Computed values

| compound | case | theory | remark | result |
|---|---|---|---|---|
| reaction N2H4* → 2 NH2* on Ru(10-15) precovered with 2.4 Me-amd per nm² | 1.69 nm² cell, Me-amd: N,N'-dimethylacetamidinate | harmonic transition-state theory on rev-vdW-DF2 | this method missed its lab check on clean surfaces' barriers | log10 k$_{fwd}$ (s⁻¹) at 200 °C 10.2; log10 k$_{fwd}$ (s⁻¹) at 300 °C 10.7; log10 k$_{fwd}$ (s⁻¹) at 400 °C 11.1; common logarithm of the rate constant of the back reaction in s⁻¹ per site, at 300 °C and unit coverages -8.9 |
| reaction IrCp(CO)2* → IrCp(CO)* + CO* on Ir(111) precovered with 1.9 (Cp) per nm² | 1.61 nm² surface supercell | harmonic transition-state theory on RPBE//rev-vdW-DF2 | an adsorbate's ring lies on the surface, and has nearly left its metal; the layer has a lower arrangement that the search missed; may be too fast, as any rise to the separated fragments isn't counted | log10 k$_{fwd}$ (s⁻¹) at 200 °C 13.0; log10 k$_{fwd}$ (s⁻¹) at 300 °C 13.1; log10 k$_{fwd}$ (s⁻¹) at 400 °C 13.1 |